Calculated properties

cubic InP in F-43m, #216, rhenium dopant on an indium site, net spin 2 μB at charge +2 and 1 μB at charge +1 by HISS (remark: such values missed their lab check) → vertical emission energy for recombination of a conduction band electron with the defect in charge state +2 1.32 eV, vertical optical ionization energy, electron to the conduction band, initial charge state +1 1.57 eV, vertical optical emission energy, defect to valence band, charge +1 before capture 0.15 eV, vertical valence-band-to-defect transition energy, initial charge +2 0.41 eV
Ni/Si-terminated NiSi(010) with one Si atom 5.0 Å below the surface replaced by Rh, axes b < a < c by RPBE on rescaled rev-vdW-DF2 geometries (remark: the same calculation in rev-vdW-DF2 missed its lab check on pure metals) → substitution energy of Rh for Si relative to bulk Rh and bulk Si 1.75 eV
C2H4* → CH2CH* + H* on Ir(100) by RPBE//rev-vdW-DF2 → barrier height from the adsorbed reactant to the transition state 0.47 eV, transition-state energy referenced to the vapor-phase reactant -0.45 eV
single W adatom on bare rutile TiO2(110), unreacted with the surface by rev-vdW-DF2 (remark: the same calculation in r2SCAN+rVV10 missed its lab check; rests on an intact structure that is metastable against reacting with the surface; depends on the slab's thickness) → energy released on adsorbing a free atom from vacuum (positive if exothermic) 4.50 eV
one additional F atom incorporated in an amorphous Ta50C25N25 matrix, mean over cells, at the most stable site by r2SCAN (remark: a most stable site has a host atom moved to another place, and a lower one may have been missed; a learned potential made the glass) → distance from F to the nearest host atom 2.15 angstrom, nearest-neighbour count of F 4
hydroxylated monoclinic HfO2(-111) with 2.3 terminal and 2.3 bridging OH per nm², ordered monolayer of the aminosilane C10H17NSi (O-H* + R-SiMe2(NMe2) → O-SiMe2R* + HNMe2, R = phenyl), 2.29 molecules per nm², 1 per cell by rev-vdW-DF2 (remark: this kind of calculation missed its lab check; such changes were mostly too negative) → change in work function after coating, taken as the vacuum-level step with band bending neglected -0.18 eV
one Ga atom on free-standing graphene with a six-atom hole (one ring) whose 6 rim atoms each carry one F, where it lands by r2SCAN+rVV10 → Ga Bader charge 0.67 e, Hirshfeld moment on Ga 0.10 μ_B, total magnetic moment 1 μ_B, shortest Ga–C interatomic distance 2.26 angstrom
C on Si's site near the interface of Al2O3 on 4H-SiC(0001), 0.6 Å into the 4H-SiC from interface 2, the C face, (000-1), of 4H-SiC against Al2O3, at a site bonded to 4 C by HSE06 (remark: one site in one model; includes a wider rearrangement of the stack; this method missed its lab check) → ε(+1/-1) − E_VBM, a-Al2O3 4.03 eV, depth of the (+1/-1) defect level below the conduction band edge of amorphous Al2O3 1.41 eV
amorphous GaZnO_x (Ga/Zn = 1/5), Zn atom (bonded to 4 O; 2.96 Å from the defect) at interstitial H (charge +1; as a hydroxyl; nearest metals Zn at 2.3 Å, Zn at 2.5 Å, Zn at 2.5 Å, Zn at 2.6 Å and Zn at 2.7 Å) by HSE06 on r2SCAN geometries (remark: such values missed their lab check; a learned potential made the glass) → ⁶⁷Zn C_Q 12.6 MHz
[Hg(C2O4)2(H2O)2]²⁻ anion in water, distorted square pyramidal, singlet, ligand bound by 3 carboxyl O; ligand, in any protonation state: oxalate by ωB97M-V/SMD//B3LYP-D4 with no outer waters → minimum Wiberg bond order between Hg and a carboxyl O of the ligand 0.10, maximum Hg–O(carboxyl) Wiberg bond index (WBI) 0.30, minimum mercury–water Wiberg bond index 0.04, highest Wiberg bond index (WBI) between Hg and a coordinated water molecule 0.05
thermal ALD of Cu on Cu(111) from Cu(hfac)(cod), then (CH3)3CNH2, doses: 10 Pa for 2 s then 100 Pa for 10 s, with 5 s purges, cod: 1,5-cyclooctadiene, hfac: hexafluoroacetylacetonate by a mean-field microkinetic model on RPBE//rev-vdW-DF2 (worse than guessing on published processes) (remark: this model missed its lab check; the precursor already loosens a ligand as it lands; the model has no sink for the precursor's carbon, so any that stays limits growth; no growth of Cu; that may be false, as this functional puts deposition too far uphill) → net Cu deposition per ALD cycle at 100 °C 0.00 atoms/nm², net Cu deposition per ALD cycle at 200 °C 0.00 atoms/nm², net Cu deposition per ALD cycle at 300 °C 0.00 atoms/nm², net Cu deposition per ALD cycle at 400 °C 0.00 atoms/nm²
gaseous CH2I, name: iodomethyl radical by binary-encounter-Bethe (BEB) theory on G0W0 levels//ωB97X-D3(BJ) (remark: not checked against measurements) → electron impact energy at maximum σ_ion 59 eV
amorphous InGaO_x (In/Ga = 2/1), O atom (bonded to 3 Ga at 1.92 to 2.00 Å), defect-free, quenched sample 6 by r2SCAN (remark: such values missed their lab check; a learned potential made the glass; the sign means little, as η is near 1) → electric quadrupole coupling constant C_Q of the O-17 nucleus -2.11 MHz, EFG asymmetry parameter η 0.94
Pd2Si in P-62m, #189, vacancy-mediated cadmium diffusion, on Pd's site, paired with a vacancy of Pd by r2SCAN (remark: this method missed its lab check) → activation energy for diffusion with a frozen-in vacancy concentration 1.14 eV
α-cristobalite SiO2(101) with 4.9 single silanols per nm², etch step (*CH2)2(*O)SiF + CH3F(g) → (*CH2)2SiF2 + *OCH3 (CH3F breaking the Si-O back bond; CH2 in place of two of the site's O neighbours), 1.63 nm² cell by HSE06-D3(BJ)//r2SCAN+rVV10 (remark: not checked against measurements) → E_rxn (product minus isolated reactants) 0.60 eV
W in Im-3m, #229, ordered alloy with phosphorus at a site fraction x = 1/16 on the tungsten sublattice, neutral W15P cell of symmetry Pm-3m by r2SCAN → average lattice constant a (per host unit cell) 3.149 angstrom
pristine Ge(100) in the p(2×2) asymmetric-dimer structure, band of the rock of CH3 bonded to N (the 3rd highest in wavenumber of 4 such; one mode per cell) at the reacting site after the step SiMe3(NMe2) → SiMe3* + NMe2*, 1.3 nm² cell by rev-vdW-DF2 (remark: the product may have lower forms) → vibrational frequency in the harmonic approximation 1070 cm-1
beta-Ga2O3 in C2/m, Ca on Ga's site next to a vacancy of Ga, on the Ga site with 4 O neighbours at a mean 1.84 Å and the Ga site with 4 O neighbours at a mean 1.84 Å, net spin 4 μB at charge +2 and 3 μB at charge +1, in a metastable form at charge +1 by HSE06 (remark: it has rearranged away from the named sites; one charge is never the lowest (negative U); the same atoms are lower as another defect; the spin is unsure; from an extrapolated curve; such values missed their lab check) → Franck–Condon energy EFC in final charge state +2, from the ground-state geometry of initial charge state +1 1.22 eV, S (q = +2, from the q = +1 geometry) 31
[Ge(H2PO4)2(OH)2(H2O)](aq) + H2O ⇌ [Ge(H2PO4)2(OH)3(H2O)]⁻(aq) + H⁺(aq), ligand, in any protonation state: phosphate by r2SCAN-D4/SMD//B3LYP-D4 with 12 explicit outer waters (remark: the same calculation in ωB97M-V/SMD missed its lab check; the method's mean absolute error on like measurements is 2.6 log units; a species may have a lower form) → dissociation constant (pKa, 25 °C) -0.5
the reaction CH3CH2NHCH3* → CH3CHNHCH3* + H* on Co/Si-terminated CoSi2(110) by optB88-vdW//rev-vdW-DF2 (remark: the same calculation in rev-vdW-DF2 missed its lab check) → barrier height from the adsorbed reactant to the transition state 1.03 eV, transition-state energy referenced to the vapor-phase reactant -0.27 eV
Si-terminated NbSi2(10-12) with one Nb atom 3.3 Å below the surface replaced by Zr by RPBE on rescaled rev-vdW-DF2 geometries (remark: the same calculation in rev-vdW-DF2 missed its lab check on pure metals) → substitution energy of Zr for Nb relative to bulk Zr and bulk Nb 0.07 eV, ΔE_seg (this site minus the equivalent site at 4.1 Å depth) -0.16 eV
gas-phase reaction [InMe2(OAc)]2 → 2 InMe2(OAc) by ωB97M-V//PBE0-D3(BJ) (remark: not checked against measurements) → reaction Gibbs free energy at 298 K and 1 bar 33 kJ mol⁻¹, reaction Gibbs free energy at 500 K and 1 bar -9 kJ mol⁻¹, reaction Gibbs free energy at 700 K and 1 bar -50 kJ mol⁻¹
ZB GaAs, tellurium–vacancy defect pair (Te_As–V_Ga), charge -2, atom: As with 3 Ga at 2.42 Å, 2.2 Å from the defect by r2SCAN → ground-state partial charge on arsenic from Bader analysis -0.54 e, shift in the QTAIM atomic charge of As from its value in the defect-free crystal 0.13 e
ordered Hf0.5Zr0.5O2 in Pc, #7, nitrogen–strontium defect pair (N_O–Sr_Hf), an ordered alloy, in its lowest form at each charge by DD-r2SCAN (remark: not checked against measurements) → relaxation volume ΔV_rel of the 0 charge state 16.3 Å^3